Q: What does RPBE on rescaled r2SCAN geometries give for the N_i-O_i defect pair in molybdenum (Im-3m, no. 229) (supercell with 108 lattice sites) (remark: not checked against measurements; the interaction reaches far, so further shells and periodic images may matter; only an order of magnitude, with no vibrational entropy)?
A: The log10 of the equilibrium association constant K = [XY]/([X][Y]) in dilute solution at 100 °C (pair and free-solute concentrations per host atom) is 7.7 and the log10 of the equilibrium association constant K = [XY]/([X][Y]) in dilute solution at 400 °C (pair and free-solute concentrations per host atom) is 4.4.

Q: What does PBEsol on rescaled r2SCAN geometries give for the complex of substitutional Ru_Al with off-centre F_Al in aluminium (Fm-3m, no. 225) (supercell with 108 lattice sites) (remark: not checked against measurements; takes r2SCAN's k-mesh correction, which is too large for this functional; may include binding to the vacancy beside F; may not be converged with the k-mesh; only an order of magnitude, with no vibrational entropy)?
A: The log10 of the equilibrium association constant K = [XY]/([X][Y]) in dilute solution at 100 °C (pair and free-solute concentrations per host atom) is 3.3 and the log10 of the equilibrium association constant K = [XY]/([X][Y]) in dilute solution at 400 °C (pair and free-solute concentrations per host atom) is 2.3.

Q: What does r2SCAN give for the substitutional-interstitial Ti-B pair (Ti on the Cu site) in copper (Fm-3m, no. 225) (supercell with 108 lattice sites) (remark: not checked against measurements; the lone B has another site of nearly the same energy; only an order of magnitude, with no vibrational entropy)?
A: The log10 of the equilibrium association constant K = [XY]/([X][Y]) in dilute solution at 100 °C (pair and free-solute concentrations per host atom) is 4.5 and the log10 of the equilibrium association constant K = [XY]/([X][Y]) in dilute solution at 400 °C (pair and free-solute concentrations per host atom) is 2.9.

Q: What does PBEsol on rescaled r2SCAN geometries give for the substitutional Ti-Ti pair on Al sites in nickel monoaluminide (Pm-3m, no. 221) (CsCl-type structure, 108-site supercell) (remark: not checked against measurements; may not be converged with the k-mesh; only an order of magnitude, with no vibrational entropy)?
A: The log10 of the equilibrium association constant K = [XY]/([X][Y]) in dilute solution at 100 °C (pair and free-solute concentrations per host atom) is 1.6 and the log10 of the equilibrium association constant K = [XY]/([X][Y]) in dilute solution at 400 °C (pair and free-solute concentrations per host atom) is 1.4.

Q: What does PBEsol on rescaled r2SCAN geometries give for the C_i-H_i defect pair in copper dialuminide (I4/mcm, no. 140) (θ phase, 96-atom host supercell) (remark: not checked against measurements; only an order of magnitude, with no vibrational entropy)?
A: The log10 of the equilibrium association constant K = [XY]/([X][Y]) in dilute solution at 100 °C (pair and free-solute concentrations per host atom) is 3.0 and the log10 of the equilibrium association constant K = [XY]/([X][Y]) in dilute solution at 400 °C (pair and free-solute concentrations per host atom) is 2.3.

Q: What does PBEsol on rescaled r2SCAN geometries give for the substitutional-interstitial Al-H pair (Al on the Ir site) in iridium (Fm-3m, no. 225) (supercell with 108 lattice sites) (remark: not checked against measurements; only an order of magnitude, with no vibrational entropy)?
A: The log10 of the equilibrium association constant K = [XY]/([X][Y]) in dilute solution at 100 °C (pair and free-solute concentrations per host atom) is 2.1 and the log10 of the equilibrium association constant K = [XY]/([X][Y]) in dilute solution at 400 °C (pair and free-solute concentrations per host atom) is 1.8.